Simulation summary

## NiScH4 (Cmc21, no. 36)
anisotropic Eliashberg theory in r2SCAN results
Tc (anisotropic Eliashberg, r2SCAN, any SOC correction included): 0.3 K

## Nb5TiC5 (Cm, no. 8), spin-orbit: if heavy
anisotropic Eliashberg theory in r2SCAN results
Tc (anisotropic Eliashberg, r2SCAN, any SOC correction included): 0.5 K

## Nb3B4 (Immm, no. 71)
anisotropic Eliashberg theory in r2SCAN results
Tc (anisotropic Eliashberg, r2SCAN, any SOC correction included): 0.3 K

## LiBa2In7 (P-4m2)
anisotropic Eliashberg theory in r2SCAN results
Tc (anisotropic Eliashberg, r2SCAN, any SOC correction included): 0.5 K

## ZrTi2Ga4 (I4/mmm)
anisotropic Eliashberg theory in r2SCAN results
Tc (anisotropic Eliashberg, r2SCAN, any SOC correction included): 0.7 K

## Al2Pd3 (I4/mmm, no. 139)
anisotropic Eliashberg theory in r2SCAN results
Tc (anisotropic Eliashberg, r2SCAN, any SOC correction included): 0.0 K

## In5Zr4 (I4/mmm, no. 139)
anisotropic Eliashberg theory in r2SCAN results
Tc (anisotropic Eliashberg, r2SCAN, any SOC correction included): 7.8 K

## Pd5YAs (P4/mmm, no. 123)
anisotropic Eliashberg theory in r2SCAN results
Tc (anisotropic Eliashberg, r2SCAN, any SOC correction included): 0.0 K